r2SCAN+rVV10 predicts that MoCl5 adsorbed on a full inhibitor layer of hexanethiol (bound by HexSH → C6H13S* + ½ H2; 5.9 per nm²) on Mo(110) (clean surface) (simulation cell cross-section 1.54 nm²) (remark: the adsorbed precursor is ionized, so this holds only at about one per cell) has a shortest Mo–H distance between the molecule and an inhibitor (Mo in the molecule, H in the inhibitor) of 2.79 Å, a precursor Mo height above the top non-hydrogen atom of the undisturbed layer of 3.0 Å and a q_Bader of the adsorbed molecule of -0.59 e.